We ran r2SCAN+rVV10 on C8H21O4PS [P-1] and found that its electron occupation of the 2p subshell per oxygen atom is 4.9, its centroid of the occupied O 2p PDOS (E_VBM = 0) is -2.70 eV, its electron occupation of the 3p subshell per sulfur atom is 1.3 and its centroid of the occupied S 3p PDOS (E_VBM = 0) is -5.92 eV.
When Ag₄Ga₄Mg [C2/m] is calculated with r²SCAN, the single-crystal elastic constant C11 is 105 GPa, the single-crystal elastic constant C12 is 59.9 GPa, the single-crystal elastic constant C13 is 62.2 GPa, the single-crystal elastic constant C22 is 81.7 GPa, the single-crystal elastic constant C23 is 51.6 GPa and the single-crystal elastic constant C33 is 89.7 GPa.
When CaMg₂Zn₃ [P6₃/mmc] is calculated with r²SCAN (remark: metallic, and in good metals electrons carry most of the heat), the B/G ratio is 1.82, the compressional wave velocity is 4.56 km/s, the transverse sound velocity is 2.57 km/s, the average sound velocity is 2.86 km/s, the Debye characteristic temperature is 314 K and the minimum lattice thermal conductivity is 0.73 W/m-K.
When UCr2Al20 [Fd-3m] is calculated with r²SCAN, the net magnetic moment μ is 0.2 μB per atom.
We ran r²SCAN on FeIn₃Pd₁₂ [P4/mmm] and found that its shear elastic modulus is 45.3 GPa, its Young's modulus (Y) is 125 GPa, its Poisson's ratio (μ) is 0.37, its crystallographic density Dx is 11.2 g/cm³, its bulk modulus is 165 GPa and its universal elastic anisotropy (AU) is 1.7.
When CuClF [Pmmn] is calculated with r2SCAN+rVV10, the ΔEf is -1.3 eV per atom.
We ran r²SCAN on RaPb2BrF5 [P4/nmm] and found that its energy separation ΔE to the next valence band is 0.00 eV.
When Ca₄MgSe₅ [R3̄m] is calculated with r2SCAN+rVV10, the energy separation ΔE to the next valence band is 0.00 eV.
We ran r²SCAN on In₄Mg₂Sr₃ [C2/m] and found that its imaginary part of the interband dielectric function at 0.5 eV is 44, its imaginary part of the interband dielectric function at 0.75 eV is 32, its imaginary part of the interband dielectric function at 1 eV is 32, its imaginary part of the interband dielectric function at 1.25 eV is 27, its imaginary part of the interband dielectric function at 1.5 eV is 21 and its imaginary part of the interband dielectric function at 2 eV is 18.
We ran r²SCAN on Co₄Hf₅Ru [P4/mmm] and found that its plasma frequency ωp is 3.96 eV, its square root of the mean-square Fermi velocity is 5.12 ×10⁵ m/s, its ρ0 × λ is 16.9 ×10⁻¹⁶ Ω m², its minimum unscreened plasma frequency is 3.31 eV, its maximum plasma frequency is 4.25 eV and its electrical resistivity times electron mean free path (ρ·λ) for transport along the best axis is 14.9 ×10⁻¹⁶ Ω m².
When AlScSnZn [Pmmm] is calculated with r²SCAN, the abs(CQ) for Zn is 8.67 MHz, the highest Zn NQR frequency is 2.30 MHz, the Vzz(Al) is 2.21 ×10²¹ V/m², the Al-site field-gradient asymmetry parameter is 0.56, the abs(CQ) for Al is 7.82 MHz and the highest Al NQR frequency is 2.23 MHz.
We ran r²SCAN on Ba₃La [P6̄m2] and found that its nearest-neighbour bond length d(Ba–La) is 4.15 Å and its smallest barium–barium separation d_min is 4.30 Å.